{"compound": "monoclinic ZrO2", "space_group": "P21/c", "system": "N on O's site next to Y on Zr's site, charge +3, spin 1/2, on the O site with 3 Zr at a mean 2.09 Å, about C1 symmetry, nucleus: Zr with 7 O at 2.02 to 2.35 Å, 3.15 Å from the atom with the most spin", "method": "r2SCAN on HSE06 geometries", "quadrupole coupling eQVzz/h of ⁹¹Zr [MHz]": -37.5, "net spin on the atom (in its Voronoi cell) [electrons]": 0.011}
{"compound": "Hf1 O4 Zr1", "space_group": "Pc, No. 7", "system": "La substituting for Hf paired with Mg substituting for Hf, polar orthorhombic phase, Hf and Zr in alternate (001) planes, charge 0, spin 1/2, about C1 symmetry, nucleus: Zr with 7 O at 2.04 to 2.30 Å, 2.1 Å from the atom with the most spin", "method": "r2SCAN on HSE06 geometries", "remark": "a lower, rearranged state exists", "quadrupole coupling eQVzz/h of ⁹¹Zr [MHz]": -50.9, "net spin on the atom (in its Voronoi cell) [electrons]": -0.008}
{"compound": "O4 Si1 Zr1", "space_group": "I41/amd, No. 141", "system": "O vacancy paired with a H interstitial defect, charge -2, spin 1/2, about C1 symmetry, nucleus: Zr with 1 H at 1.87 Å and 6 O at 2.23 to 2.66 Å, with the most spin", "method": "PBEsol on HSE06 geometries", "remark": "not checked against measurements", "quadrupole coupling eQVzz/h of ⁹¹Zr [MHz]": -19.5}